Calculated properties

We ran PBEsol, quasi-harmonic to first order on Zr5Sn3Si [P63/mcm] and found that its average linear thermal expansion coefficient at 300 K (PBEsol) is 8.4 10⁻⁶/K, its average linear thermal expansion coefficient from 300 to 1000 K calculated with PBEsol is 8.9 10⁻⁶/K, its mode-averaged Grüneisen parameter at 300 K calculated with the PBEsol functional is 1.58 and its isochoric thermal pressure coefficient at 300 K calculated with the PBEsol functional is 3.01 MPa/K.